Computed values

Q: What does r2SCAN with HSE06 band edges give for a nitrogen dopant on an oxygen site in Ga₂Y₄O₉ in P2₁/c, monoclinic (Wyckoff position 4e at (0.32, 0.73, 0.39))?
A: The charge-state transition level (2+/3+) referenced to the VBM is 1.09 eV, the charge-state transition level (2+/3+) under the CBM is 4.24 eV, the charge-state transition level (-/0) referenced to the VBM is 2.25 eV and the charge-state transition level (-/0) under the CBM is 3.08 eV.